Computed values

According to r2SCAN, Al₅Co₄W (space group No. 123) has a crystallographic density Dx of 7.616 g/cm3, a ⟨dNN⟩ of 2.472 angstrom, an a-axis lattice constant of 2.803 angstrom, a unit-cell edge length c of 15.38 angstrom and a W-site bond length averaged over the 8 nearest neighbours of 2.806 angstrom. At the vdW-DF-cx level, Zn₇CdO₈ (space group No. 156) shows a hole effective mass (harmonic mean over directions) of 0.399 mₑ. At the HSE06 level, Ge₂Nb₂O₇ (space group No. 12) shows a crystallographic density Dx of 4.200 g/cm3, a ⟨dNN⟩ of 1.892 angstrom, an a-axis lattice constant of 6.308 angstrom, a b-axis lattice constant of 9.433 angstrom, a β angle of the conventional unit cell of 106.3 degrees and a Ge-site bond length averaged over the 6 nearest neighbours of 2.412 angstrom. According to r2SCAN, CsPbInCl6 (space group P312) (-1.5% biaxial strain in the (0001) plane) has a mean atomic volume of 36.9 Å³/atom. According to PBEsol, SnIrCoMg (space group No. 216) has an a-axis lattice constant of 6.186 angstrom, a crystallographic density Dx of 11.06 g/cm3, a ⟨dNN⟩ of 2.679 angstrom, a shortest Ir nearest-neighbour distance of 2.679 angstrom and a distance from iridium to the furthest atom in its first coordination sphere of 2.679 angstrom. According to rMGGAC, BaTlO3 (space group Pm-3m) has a density of states N(E) averaged over approximately EF ± 0.2 eV of 0.343 states/eV per atom. At the optB88-vdW level, Nb₂Ta₂Ti₂C₃ (space group No. 12) (+1.5% axial strain in the [100] direction) shows a density of states N(E) averaged over approximately EF ± 0.2 eV of 0.662 states/eV per atom. At the SevenNet-l3i5 (machine-learned potential) level, In₁₂Mn (space group No. 204) shows a ΔEf of 0.04 eV atom⁻¹.